Computed values

compound & space group & case & method & largest lasting moment of a d shell in the paramagnet [μB] & largest instantaneous moment of a d shell [μB] \\
\hline
α-MnMoO4-type chromium orthovanadate & #12 & at a pressure of 3 GPa & PBEsol+DMFT & 2.858 & 3.022 \\